First-principles data

At the r²SCAN+U, quasi-harmonic to first order level, orthorhombic NiMgSiO₄ in Imma, no. 74 shows a mean linear thermal expansivity α (r2SCAN+U, T = 300 K) of 6.1 ppm/K, a mean linear thermal expansion coefficient from 300 to 1000 K calculated with r2SCAN+U of 8.0 ppm/K, a r2SCAN+U Grüneisen parameter γ at 300 K of 1.25 and an αK_T at 300 K from r²SCAN+U of 3.71 MPa/K.